DFT results

crystal & theory & result \\
\hline
Mo Σ5(310) GB with C and O interstitials at sites 1 and 3, respectively, and C substituting for Mo at the small-volume site & r2SCAN & segregation energy per defect -1.75 eV; grain-boundary free volume 1.37 Å; specific GB resistivity γ 2.119 fΩ m² \\
a Σ19(116) grain boundary in Mo, second form, with its roomy atom taken out, in a 3-fold cell & PET-MAD (a learned potential) & segregation energy per defect -0.528 eV; grain boundary energy (GBE) 2.45 J m-2; grain-boundary free volume 0.198 Å \\
ruthenium (10-13) grain boundary co-doped with fluorine (interstitial site 1) and silicon (tight substitutional site) & PET-MAD (a learned potential) & segregation energy per defect -0.603 eV; grain boundary energy (GBE) -0.245 J m-2; grain-boundary free volume 1.01 Å \\
a Σ19(116) grain boundary in Cu, second form, with C in hole 3 and C for its roomy atom & PET-MAD (a learned potential) & segregation energy per defect -1.21 eV; grain boundary energy (GBE) -0.159 J m-2; grain-boundary free volume 0.588 Å \\
a Σ3(111) grain boundary in Mo with S in hole 1 and S for its tight atom & PET-MAD (a learned potential) & segregation energy per defect -1.31 eV; grain-boundary free volume 1.37 Å \\
Σ5(310) GB in Cu with S substituted at both the expanded site and the compressed site & PET-MAD (a learned potential) & segregation energy per defect -0.956 eV; grain-boundary free volume 1.94 Å \\
Σ11(113) Ir GB co-doped with Cl at the small-volume substitutional site and H at interstitial position 1 & PET-MAD (a learned potential, grain ang: 16, relaxed ang: 11) & segregation energy per defect -1.03 eV; grain boundary energy (GBE) -2.23 J m-2; grain-boundary free volume 1.63 Å \\
Cu Σ3(112) GB + V_Cu (tight site, 2× cell) & PET-MAD (a learned potential) & segregation energy per defect -0.401 eV; grain boundary energy (GBE) 1.06 J m-2; grain-boundary free volume 0.328 Å \\
Si-decorated Σ19(331) Ir grain boundary (boundary model 2, interstitial site 1) & PET-MAD (a learned potential) & segregation energy per defect -1.01 eV; grain boundary energy (GBE) 0.49 J m-2; grain-boundary free volume 0.920 Å \\
a (20-21) grain boundary in Ru with O in hole 1 and S for its roomy atom & PET-MAD (a learned potential) & segregation energy per defect -0.979 eV; grain boundary energy (GBE) -0.485 J m-2; grain-boundary free volume 1.00 Å \\
a Σ5(210) grain boundary in Co with H in hole 2 and H in hole 3 and P for its tight atom & PET-OMATPES (a learned potential) & segregation energy per defect -0.732 eV; grain boundary energy (GBE) -1.05 J m-2; grain-boundary free volume 0.885 Å \\
Σ11(113) GB in Co with two N interstitials (sites 1 and 2) & PET-OMATPES (a learned potential) & segregation energy per defect -0.0572 eV; grain boundary energy (GBE) 0.402 J m-2; grain-boundary free volume 0.766 Å \\
a (10-14) grain boundary in Ru with O in hole 1 and O for its roomy atom and O for its tight atom & PET-MAD (a learned potential) & segregation energy per defect -1.61 eV; grain boundary energy (GBE) -1.24 J m-2; grain-boundary free volume 1.30 Å \\
Σ5(210) Rh grain boundary with Si at interstitial sites 1 and 2 & r²SCAN (on a learned potential's structure, mesh ang: 32) & segregation energy per defect -0.649 eV; grain boundary energy (GBE) 0.207 J m-2 \\
a Σ9(114) grain boundary in Mo with O in hole 3 and O for its roomy atom and O for its tight atom & r2SCAN & segregation energy per defect -2.30 eV; grain boundary energy (GBE) -3.13 J m-2; grain-boundary free volume 1.15 Å; specific GB resistivity γ 1.663 fΩ m² \\
Ir Σ11(113) GB + P_Ir at the loose site & PET-MAD (a learned potential, grain ang: 18, relaxed ang: 12) & segregation energy per defect -0.938 eV; grain boundary energy (GBE) -0.759 J m-2; grain-boundary free volume 1.28 Å \\